Simulation summary

- [Au(NO3)(H2O)3]²⁺ + NO3⁻ = [Au(NO3)2(H2O)2]⁺ + H2O (aqueous), ligand, in any protonation state: nitrate: LC-ωPBE-D3(BJ)/SMD//B3LYP-D4 with no outer waters (remark: the same calculation in ωB97M-V/SMD missed its lab check; the method's mean absolute error on like measurements is 10.4 log units) log10 of the binding constant at 25 °C 8.5
- [Zn(H2O)6]²⁺ + C6H18N4 = [Zn(C6H18N4)(H2O)2]²⁺ + 4 H2O (aqueous), ligand, in any protonation state: triethylenetetramine: r²SCAN-D4/SMD//B3LYP-D4 with 12 explicit outer waters (remark: the same calculation in ωB97M-V/SMD missed its lab check; the method's mean absolute error on like measurements is 2.9 log units) log10 of the binding constant at 25 °C 14.7
- the aqueous equilibrium [Mn(NO3)(H2O)5]⁺ + NO3⁻ ⇌ [Mn(NO3)2(H2O)4] + H2O, ligand, in any protonation state: nitrate: ωB97M-V/C-PCM//B3LYP-D4 with no outer waters (remark: the same calculation in ωB97M-V/SMD missed its lab check) log10 of the binding constant at 25 °C 2.7
- reaction [Cu(C5H7O2)(H2O)4]⁺ + C5H7O2⁻ ⇌ [Cu(C5H7O2)2(H2O)] + 3 H2O in aqueous solution, ligand, in any protonation state: acetylacetonate: ωB97M-V/SMD//B3LYP-D4 with 12 explicit outer waters (remark: this method missed its lab check; the method's mean absolute error on like measurements is 2.5 log units) log10 of the binding constant at 25 °C 9.4, standard Gibbs energy of reaction at 25 °C -53.7 kJ/mol
- aqueous complexation reaction [Fe(C3H4N2)2(H2O)4]3+ + C3H4N2 = [Fe(C3H4N2)3(H2O)3]3+ + H2O, ligand, in any protonation state: imidazole: ωB97M-V/SMD//B3LYP-D4 with 12 explicit outer waters (remark: this method missed its lab check; the method's mean absolute error on like measurements is 2.5 log units) log10 of the binding constant at 25 °C 1.4, standard Gibbs energy of reaction at 25 °C -8.0 kJ/mol
- aqueous-phase ligand substitution step [Cd(C3H4N2)(H2O)5]²⁺ + C3H4N2 ⇄ [Cd(C3H4N2)2(H2O)4]²⁺ + H2O, ligand, in any protonation state: imidazole: PBE0-D3(BJ)/SMD//B3LYP-D4 with no outer waters (remark: the same calculation in ωB97M-V/SMD missed its lab check; the method's mean absolute error on like measurements is 10.0 log units) log10 of the binding constant at 25 °C 3.1
- the aqueous equilibrium [Pt(H2O)4]²⁺ + Br⁻ ⇌ [PtBr(H2O)3]⁺ + H2O: PBE0-D3(BJ)/SMD//B3LYP-D4 with no outer waters (remark: the same calculation in ωB97M-V/SMD missed its lab check; the method's mean absolute error on like measurements is 10.0 log units) log10 of the binding constant at 25 °C 17.2
- equilibrium [Pd(H2O)4]²⁺ + C10H12N2O8⁴⁻ ⇌ [Pd(C10H12N2O8)]²⁻ + 4 H2O in aqueous solution, ligand, in any protonation state: ethylenediaminetetraacetate: ωB97M-V/SMD//B3LYP-D4 with no outer waters (remark: this method missed its lab check; the method's mean absolute error on like measurements is 9.3 log units) log10 of the binding constant at 25 °C 54.1, standard Gibbs energy of reaction at 25 °C -308.9 kJ/mol
- complexation of [Ti(H2O)6]³⁺ by C6H5O7³⁻ in aqueous solution, forming neutral [Ti(C6H6O7)(OH)(H2O)2] and releasing 3 H2O, ligand, in any protonation state: citrate: PBE0-D3(BJ)/SMD//B3LYP-D4 with 12 explicit outer waters (remark: the same calculation in ωB97M-V/SMD missed its lab check; the method's mean absolute error on like measurements is 3.3 log units) log10 of the binding constant at 25 °C 17.9
- reaction of [Cu(H2O)6]²⁺ with C4H5NO4²⁻ in water to give [Cu(C4H5NO4)(H2O)2] and 4 H2O, ligand, in any protonation state: L-aspartate: LC-ωPBE-D3(BJ)/SMD//B3LYP-D4 with no outer waters (remark: the same calculation in ωB97M-V/SMD missed its lab check; the method's mean absolute error on like measurements is 10.4 log units) log10 of the binding constant at 25 °C 24.9
- [Fe(C2H7NO)(H2O)4]²⁺ + C2H7NO = [Fe(C2H7NO)2(H2O)2]²⁺ + 2 H2O (aqueous), ligand, in any protonation state: ethanolamine: ωB97M-V/SMD//B3LYP-D4 with no outer waters (remark: this method missed its lab check; the method's mean absolute error on like measurements is 9.3 log units) log10 of the binding constant at 25 °C 4.8, standard Gibbs energy of reaction at 25 °C -27.2 kJ/mol
- complexation reaction [Au(C2H3O2)(H2O)] + C2H3O2⁻ → [Au(C2H3O2)2]⁻ + H2O in water, ligand, in any protonation state: acetate: r²SCAN-D4/SMD//B3LYP-D4 with no outer waters (remark: the same calculation in ωB97M-V/SMD missed its lab check; the method's mean absolute error on like measurements is 10.1 log units) log10 of the binding constant at 25 °C 8.7
- formation of [Sn(C2H3N3)2(H2O)3]²⁺ from [Sn(C2H3N3)(H2O)3]²⁺ and C2H3N3 in water, ligand, in any protonation state: 1,2,4-triazole: PBE0-D3(BJ)/SMD//B3LYP-D4 with 12 explicit outer waters (remark: the same calculation in ωB97M-V/SMD missed its lab check; the method's mean absolute error on like measurements is 3.3 log units) log10 of the binding constant at 25 °C -0.9
- reaction of [Cu(H2O)6]²⁺ with C9H6NO⁻ in water to give [Cu(C9H6NO)(H2O)4]⁺ and 2 H2O, ligand, in any protonation state: 8-hydroxyquinolinate: PBE0-D3(BJ)/SMD//B3LYP-D4 with no outer waters (remark: the same calculation in ωB97M-V/SMD missed its lab check; the method's mean absolute error on like measurements is 10.0 log units) log10 of the binding constant at 25 °C 23.5
- reaction of [Zn(H2O)6]²⁺ with C6H12NO4⁻ in water to give [Zn(C6H12NO4)(H2O)2]⁺ and 4 H2O, ligand, in any protonation state: bicinate: LC-ωPBE-D3(BJ)/SMD//B3LYP-D4 with no outer waters (remark: the same calculation in ωB97M-V/SMD missed its lab check; the method's mean absolute error on like measurements is 10.4 log units) log10 of the binding constant at 25 °C 19.8
- reaction of [VO(H2O)5]²⁺ with C5H7O2⁻ in water to give [VO(C5H7O2)(H2O)3]⁺ and 2 H2O, ligand, in any protonation state: acetylacetonate: ωB97M-V/C-PCM//B3LYP-D4 with no outer waters (remark: the same calculation in ωB97M-V/SMD missed its lab check) log10 of the binding constant at 25 °C 30.6
- [Ru(C2H7NO)(H2O)4]²⁺ + C2H7NO = [Ru(C2H7NO)2(H2O)2]²⁺ + 2 H2O (aqueous), ligand, in any protonation state: ethanolamine: r²SCAN-D4/SMD//B3LYP-D4 with 12 explicit outer waters (remark: the same calculation in ωB97M-V/SMD missed its lab check; the method's mean absolute error on like measurements is 2.9 log units) log10 of the binding constant at 25 °C 10.5
- aqueous-phase conversion of [Fe(C2H8N2)2(H2O)2]³⁺ to [Fe(C2H8N2)3]³⁺ by uptake of neutral C2H8N2 and loss of 2 H2O, ligand, in any protonation state: ethylenediamine: LC-ωPBE-D3(BJ)/SMD//B3LYP-D4 with no outer waters (remark: the same calculation in ωB97M-V/SMD missed its lab check; the method's mean absolute error on like measurements is 10.4 log units) log10 of the binding constant at 25 °C 22.1
- aqueous equilibrium [Cu(C6H5N3)(H2O)2]⁺ + C6H5N3 ⇌ [Cu(C6H5N3)2(H2O)2]⁺, ligand, in any protonation state: benzotriazole: ωB97M-V/SMD//B3LYP-D4 with 12 explicit outer waters (remark: this method missed its lab check; the method's mean absolute error on like measurements is 2.5 log units) log10 of the binding constant at 25 °C 3.1, standard Gibbs energy of reaction at 25 °C -17.5 kJ/mol
- the aqueous equilibrium [Sr(H2O)9]²⁺ + C4H4O6²⁻ ⇌ [Sr(C4H4O6)(H2O)6] + 3 H2O, ligand, in any protonation state: L-tartrate: PBE0-D3(BJ)/SMD//B3LYP-D4 with 12 explicit outer waters (remark: the same calculation in ωB97M-V/SMD missed its lab check; the method's mean absolute error on like measurements is 3.3 log units) log10 of the binding constant at 25 °C 4.0
- formation of [Cr(C3H2O4)2(H2O)2]⁻ from [Cr(C3H2O4)(H2O)4]⁺ and C3H2O4²⁻ in aqueous solution with release of 2 H2O, ligand, in any protonation state: malonate: PBE0-D3(BJ)/SMD//B3LYP-D4 with 12 explicit outer waters (remark: the same calculation in ωB97M-V/SMD missed its lab check; the method's mean absolute error on like measurements is 3.3 log units) log10 of the binding constant at 25 °C 6.2
- aqueous complexation reaction [Ga(C3H4N2)2(H2O)4]3+ + C3H4N2 = [Ga(C3H4N2)3(H2O)3]3+ + H2O, ligand, in any protonation state: imidazole: ωB97M-V/SMD//B3LYP-D4 with no outer waters (remark: this method missed its lab check; the method's mean absolute error on like measurements is 9.3 log units) log10 of the binding constant at 25 °C 6.6, standard Gibbs energy of reaction at 25 °C -37.9 kJ/mol
- substitution of C6H4N3⁻ for H2O in aqueous [Rh(H2O)6]³⁺ to form [Rh(C6H5N3)(OH)(H2O)4]²⁺, ligand, in any protonation state: benzotriazole: PBE0-D3(BJ)/SMD//B3LYP-D4 with 12 explicit outer waters (remark: the same calculation in ωB97M-V/SMD missed its lab check; the method's mean absolute error on like measurements is 3.3 log units) log10 of the binding constant at 25 °C 13.6
- complexation equilibrium [Mn(C3H2O4)(H2O)4](aq) + C3H2O4²⁻(aq) ⇌ [Mn(C3H2O4)2(H2O)2]²⁻(aq) + 2 H2O, ligand, in any protonation state: malonate: PBE0-D3(BJ)/SMD//B3LYP-D4 with 12 explicit outer waters (remark: the same calculation in ωB97M-V/SMD missed its lab check; the method's mean absolute error on like measurements is 3.3 log units) log10 of the binding constant at 25 °C 2.0